Computed values

We ran r2SCAN+U on AgC$_{2}$FeO$_{6}$ (R-3) (at a temperature of 300 K) and found that its median mean free path Λ of thermal energy carriers is 15 nm, its median heat-carrier speed is 2.5 km s⁻¹ and its median lifetime of heat-carrying phonons is 6.3 ps.

We ran r2SCAN+rVV10 on KRbS (Pnma) (at a temperature of 300 K) and found that its median mean free path Λ of thermal energy carriers is 12 nm, its median heat-carrier speed is 1.7 km s⁻¹ and its median lifetime of heat-carrying phonons is 6.4 ps.

When O$_{3}$ScY (R-3) (at a temperature of 600 K) is calculated with DFT-r2SCAN, the median mean free path Λ of thermal energy carriers is 34 nm, the median heat-carrier speed is 3.8 km s⁻¹ and the median lifetime of heat-carrying phonons is 6.5 ps.

We ran DFT-r2SCAN on argutite (GeO$_{2}$) (at a temperature of 600 K) and found that its median mean free path Λ of thermal energy carriers is 20 nm, its median heat-carrier speed is 4.7 km s⁻¹ and its median lifetime of heat-carrying phonons is 3.9 ps.

We ran DFT-r2SCAN on Ce$_{3}$GaMnS$_{7}$ (P6$_{3}$) (at a temperature of 300 K) and found that its median mean free path Λ of thermal energy carriers is 48 nm, its median heat-carrier speed is 2.4 km s⁻¹ and its median lifetime of heat-carrying phonons is 15 ps.

When calcite-type BGaO$_{3}$ (at a temperature of 600 K) is calculated with DFT-r2SCAN, the median mean free path Λ of thermal energy carriers is 14 nm, the median heat-carrier speed is 4.3 km s⁻¹ and the median lifetime of heat-carrying phonons is 3.5 ps.

When Ac$_{2}$Cl$_{2}$Ge (P-3m1) (at a temperature of 600 K) is calculated with r2SCAN+rVV10, the median mean free path Λ of thermal energy carriers is 20 nm, the median heat-carrier speed is 1.9 km s⁻¹ and the median lifetime of heat-carrying phonons is 9.4 ps.

We ran r2SCAN+U on Co$_{2}$GeO$_{4}$ (R-3m) (at a temperature of 300 K) and found that its median mean free path Λ of thermal energy carriers is 100 nm, its median heat-carrier speed is 3.6 km s⁻¹ and its median lifetime of heat-carrying phonons is 24 ps.

When GaIrMgTi (F-43m) (at a temperature of 300 K) is calculated with DFT-r2SCAN, the median mean free path Λ of thermal energy carriers is 8.3 nm, the median heat-carrier speed is 2.2 km s⁻¹ and the median lifetime of heat-carrying phonons is 4.2 ps.

When S$_{3}$SnSr (Pnma) (at a temperature of 300 K) is calculated with DFT-r2SCAN, the median mean free path Λ of thermal energy carriers is 20 nm, the median heat-carrier speed is 2.3 km s⁻¹ and the median lifetime of heat-carrying phonons is 8.5 ps.

When ilmenite CoMnO$_{3}$ (at a temperature of 300 K) is calculated with r2SCAN+U, the median mean free path Λ of thermal energy carriers is 66 nm, the median heat-carrier speed is 3.9 km s⁻¹ and the median lifetime of heat-carrying phonons is 15 ps.

When RhSbO4 (P21/c) (at 300 K) is calculated with DFT-r2SCAN, the median mean free path Λ of thermal energy carriers is 51 nm, the median heat-carrier speed is 3.8 km s⁻¹ and the median lifetime of heat-carrying phonons is 14 ps.